Simulation summary

Compound, Space group, Case, Method, Remark, E_surf [J/m^2]
Heusler ScCu2In, Fm-3m, "(110) surface plane, film thickness 4.5 Å", PBE, -, 1.21
L12 Co3Pt, -, "(111) surface plane, film thickness 4.2 Å", r2SCAN, doubtful: it includes the strain energy of another functional's geometry, 1.95
Bi2O2S, I4/mmm, "(101) surface, 11.1 Å film", PET-OMat-S (machine-learned potential), -, 0.32
ordered NiAs0.5Sb0.5, P-6m2, "(11-20) surface plane, film thickness 5.6 Å", MACE-MPA-0 (machine-learned potential), -, 0.91